Calculated properties

Compound  System  Functional  Remark  Result
Si-O bond breaking by acid hydrolysis (H3O⁺, aqueous) in the Si(OH)3-OSiH3 cluster model of SiO2  3 additional explicit water molecules, 1 M etchant, associative mechanism  ωB97M-V/SMD//B3LYP-D4  this method missed its lab check; probably too high, as the hydronium must stay beside the bond  Gibbs free energy barrier at 25 °C (largest rise from the reactants or any preceding minimum) 85.4 kJ/mol; log10(k_Eyring/s⁻¹) per bond at 25 °C with 1 mol/L etchant -2.2; Eyring log(k_2/M⁻¹ s⁻¹) per bond at 25 °C and infinite dilution -2.2
Si-C bond-breaking step in wet etching of low-k SiCOH (modeled by the Si(OH)2F-CH3 cluster) by aqueous OH⁻  3 additional explicit water molecules, 1 M etchant, associative mechanism  ωB97M-V/C-PCM//B3LYP-D4  this method missed its lab check  Gibbs free energy barrier at 25 °C (largest rise from the reactants or any preceding minimum) 132.6 kJ/mol; log10(k_Eyring/s⁻¹) per bond at 25 °C with 1 mol/L etchant -10.4
Hf-O cleavage reaction in the wet etch of Hf silicate by aqueous OH⁻ (model cluster Hf(OH)3-OSi(OH)3)  hydrolysis in 1 M etchant with 3 extra explicit solvent waters  ωB97M-V/SMD//B3LYP-D4  this method missed its lab check; the metal has fewer neighbors than in many solids, so may react far more easily than its film; the metal may hold too few waters; ωB97M-V's barriers on metals are below measured ones; forms with a further bridge, which can be much lower, were left out  Gibbs free energy barrier at 25 °C (largest rise from the reactants or any preceding minimum) 55.3 kJ/mol; log10(k_Eyring/s⁻¹) per bond at 25 °C with 1 mol/L etchant 3.1
F⁻-induced Si-O bond rupture with NH4⁺ present in the Si(OSiH3)2F-OSiH3 cluster model of SiO2 in aqueous media  microsolvated by 3 additional H2O, c(preassociated etchant) = 1 mol/L, associative path  ωB97M-V/C-PCM//B3LYP-D4  this method missed its lab check  Gibbs free energy barrier at 25 °C (largest rise from the reactants or any preceding minimum) 77.3 kJ/mol; base-10 logarithm of the per-bond Eyring rate in s⁻¹ at 25 °C and a pre-associated etchant concentration of 1 mol L⁻¹ -0.7
aqueous cleavage of the B-O bond of [B(OH)F2-OSiH3]⁻ (a cluster model of borosilicate glass) by H3PO4  3 additional explicit waters, etchant concentration 1 mol/L, direct mechanism with no adduct formation, alternative to the lowest-energy path located  ωB97M-V/C-PCM//B3LYP-D4  this method missed its lab check  Gibbs free energy barrier at 25 °C (largest rise from the reactants or any preceding minimum) 83.1 kJ/mol
aqueous Si(OH)3-C(SiH3)3 + HF reaction (Si-C cleavage, SiC or SiCO cluster model)  3 additional explicit water molecules, 1 M etchant, associative mechanism  r2SCAN-D4/SMD//B3LYP-D4  this method missed its lab check; rough, as its top isn't a saddle  Gibbs free energy barrier at 25 °C (largest rise from the reactants or any preceding minimum) 91.5 kJ/mol; log10(k_Eyring/s⁻¹) per bond at 25 °C with 1 mol/L etchant -3.2
the aqueous oxidation of the Ge-Si bond of GeH-Si at a corner of a ten-atom cage cut from silicon and capped with H, as on a (111) face, with Si elsewhere (a cluster model of SiGe) by H2O2  3 further explicit waters, etchant at 1 mol/L, an alternative to the lowest path found, one-step oxidation  r2SCAN-D4/SMD//B3LYP-D4  this method missed its lab check; ωB97M-V's barriers for Ge and SiGe are far above those from measured etch rates  Gibbs free energy barrier at 25 °C (largest rise from the reactants or any preceding minimum) 91.1 kJ/mol
InCl2(H2O)-PH2 + Br2 reaction in water (In–P bond oxidation, cluster model of InP)  microsolvated by 3 additional H2O, c(etchant) = 1 mol/L, oxidation in multiple steps  ωB97M-V/SMD//B3LYP-D4  this method missed its lab check; rough, as its top isn't a saddle; the metal has fewer neighbors than in many solids, so may react far more easily than its film; the metal may hold too few waters; ωB97M-V's barriers on metals are below measured ones  Gibbs free energy barrier at 25 °C (largest rise from the reactants or any preceding minimum) 23.5 kJ/mol; log10(k_Eyring/s⁻¹) per bond at 25 °C with 1 mol/L etchant 8.7
Si-N cleavage reaction in the SiN_x wet etch by aqueous HF (model cluster SiF3-NHSiH3)  3 additional explicit water molecules, 1 M etchant, associative mechanism  DLPNO-CCSD(T)/CBS//B3LYP-D4 plus ωB97M-V/SMD solvation  this method missed its lab check; ωB97M-V's Si-N barriers are far below those from measured etch rates  Gibbs free energy barrier at 25 °C (largest rise from the reactants or any preceding minimum) 47.2 kJ/mol; log10(k_Eyring/s⁻¹) per bond at 25 °C with 1 mol/L etchant 4.5
germanium–chlorine bond hydrolysis in Ge(OH)3-Cl by liquid water  associative reaction in pure water with 3 more waters included explicitly  ωB97M-V/SMD//B3LYP-D4  this method missed its lab check  Gibbs free energy barrier at 25 °C (largest rise from the reactants or any preceding minimum) 28.2 kJ/mol; log10 k (Eyring, per bond, k in s⁻¹, 25 °C, pure water) 7.9
Ge–Ge scission by HF in aqueous media (germanium modeled as the Ge(OH)3–GeH3 cluster)  3 additional explicit water molecules, 1 M etchant, associative mechanism  ωB97M-V/SMD//B3LYP-D4  this method missed its lab check; ωB97M-V's barriers for Ge and SiGe are far above those from measured etch rates  Gibbs free energy barrier at 25 °C (largest rise from the reactants or any preceding minimum) 155.8 kJ/mol; log10(k_Eyring/s⁻¹) per bond at 25 °C with 1 mol/L etchant -14.5; Eyring log(k_2/M⁻¹ s⁻¹) per bond at 25 °C and infinite dilution -14.5
the aqueous cleavage of the Si-Ge bond of Si(GeH3)2F-GeH3 (a cluster model of SiGe) by F⁻  3 further explicit waters, etchant at 1 mol/L, an alternative to the lowest path found, associative path  r2SCAN-D4/SMD//B3LYP-D4  this method missed its lab check; rough, as a constrained structure stands in for a saddle; ωB97M-V's barriers for Ge and SiGe are far above those from measured etch rates  Gibbs free energy barrier at 25 °C (largest rise from the reactants or any preceding minimum) 49.2 kJ/mol
the aqueous oxidation of the Ge-Si bond of Ge(SiH3)2F-SiH3 (a cluster model of SiGe) by H2O2  3 further explicit waters, etchant at 1 mol/L, an alternative to the lowest path found, multistep oxidation  LC-ωPBE-D3(BJ)/SMD//B3LYP-D4  this method missed its lab check; ωB97M-V's barriers for Ge and SiGe are far above those from measured etch rates  Gibbs free energy barrier at 25 °C (largest rise from the reactants or any preceding minimum) 139.6 kJ/mol
aqueous cleavage of the In-O bond of In(OH)2(H2O)-OGa(OH)2(H2O) (a cluster model of an oxide of In, Ga, Zn or Sn, such as IGZO or ITO) by oxalic acid  with 3 extra explicit water molecules and 1 M etchant, route where the new group first attaches to the metal  ωB97M-V/C-PCM//B3LYP-D4  this method missed its lab check; the metal has fewer neighbors than in many solids, so may react far more easily than its film; the metal may hold too few waters; ωB97M-V's barriers on metals are below measured ones; forms with a further bridge, which can be much lower, were left out  Gibbs free energy barrier at 25 °C (largest rise from the reactants or any preceding minimum) 80.0 kJ/mol; log10(k_Eyring/s⁻¹) per bond at 25 °C with 1 mol/L etchant -1.2
aqueous-phase scission of the silicon–oxygen bond in Si(OH)3-OSi(OH)3 (a molecular model for SiO2) by H2O2 (whose oxygen–oxygen bond stays intact)  3 extra explicit H2O, [etchant] = 1 M, associative alternative to the lowest pathway found  PBE0-D3(BJ)/SMD//B3LYP-D4  this method missed its lab check  Gibbs free energy barrier at 25 °C (largest rise from the reactants or any preceding minimum) 80.7 kJ/mol
the aqueous cleavage of the Si-N bond of Si(CH3)3-NHSiH3 (a cluster model of SiCN) by acid hydrolysis with H3O⁺  3 further explicit waters, etchant at 1 mol/L, associative path  ωB97M-V/C-PCM//B3LYP-D4  this method missed its lab check; ωB97M-V's Si-N barriers are far below those from measured etch rates  Gibbs free energy barrier at 25 °C (largest rise from the reactants or any preceding minimum) 31.3 kJ/mol; log10(k_Eyring/s⁻¹) per bond at 25 °C with 1 mol/L etchant 7.3